DFT results

| compound | symmetry | method | result | experimental value |
|---|---|---|---|---|
| Hf2N2Se | P-3m1, No. 164 | r²SCAN | calculated density 10.29 g/cc; energy above the convex hull of competing phases 14 meV per atom; cohesive energy 6.85 eV/atom | - |
| TaIr | Pmma | GGA-PBE | calculated density 19.21 g/cc; energy above the convex hull of competing phases 5 meV per atom; cohesive energy 8.33 eV/atom; density of states at the Fermi level 0.75 per eV per atom | - |
| MgSn2P2 | R-3m, No. 166 | rev-vdW-DF2 | calculated density 4.71 g/cc; energy above the convex hull of competing phases 45 meV per atom; density of states at the Fermi level 0.24 per eV per atom | - |
| Ca5Ir2N6 | I4/mmm, No. 139 | r²SCAN | calculated density 5.51 g/cc; energy above the convex hull of competing phases 27 meV per atom; cohesive energy 4.85 eV/atom; density of states at the Fermi level 0.30 per eV per atom | - |
| Cu2MgO4 | R-3m | r2SCAN+rVV10 | calculated density 5.33 g/cc; energy above the convex hull of competing phases 175 meV per atom; cohesive energy 4.24 eV/atom | - |
| Cs2Ag2CrS4 | P42/mcm, No. 132 | r2SCAN+rVV10 | calculated density 4.54 g/cc; energy above the convex hull of competing phases 8 meV per atom; cohesive energy 3.54 eV/atom | - |
| Lu2AsH3 | P-3m1, No. 164 | r²SCAN | calculated density 9.36 g/cc; energy above the convex hull of competing phases 55 meV per atom; cohesive energy 4.06 eV/atom | - |
| MnFeAsO6 | P-421m, No. 113 | r²SCAN | calculated density 5.46 g/cc; energy above the convex hull of competing phases 25 meV per atom; cohesive energy 4.71 eV/atom | - |
| NaAg2CuF6 | Fm-3m, No. 225 | r²SCAN | calculated density 5.40 g/cc; cohesive energy 3.34 eV/atom | - |
| Y12Co5Cu2 | Imm2, No. 44 | r²SCAN | calculated density 5.46 g/cc; energy above the convex hull of competing phases 67 meV per atom; cohesive energy 4.30 eV/atom; density of states at the Fermi level 0.79 per eV per atom | - |
| Cs2Ag3ZrF12 | R-3m, No. 166 | r²SCAN | calculated density 4.40 g/cc; cohesive energy 3.92 eV/atom | - |
| Bi3O4Cl | P4/mmm, No. 123 | GGA-PBE | calculated density 8.31 g/cc; cohesive energy 3.92 eV/atom | - |
| ordered NI0.5Br0.5O3 | P1, No. 1 | r2SCAN+D4 | calculated density 3.10 g/cc; energy above the convex hull of competing phases 49 meV per atom | - |
| Y2Mn5Co12 | R-3m | r²SCAN | calculated density 7.52 g/cc; cohesive energy 4.32 eV/atom; density of states at the Fermi level 0.42 per eV per atom | - |
| ordered K0.5Na0.5VO3 | C2/c, No. 15 | r2SCAN+U | calculated density 2.91 g/cc; energy above the convex hull of competing phases -13 meV per atom | - |
| lead(II) arsenate (Pb3(AsO4)2) | R-3m, No. 166 | GGA-PBE | calculated density 7.58 g/cc; energy above the convex hull of competing phases 45 meV per atom; cohesive energy 4.33 eV/atom | Pb3(AsO4)2 (phase not stated): density = 7.8 g/cm³ |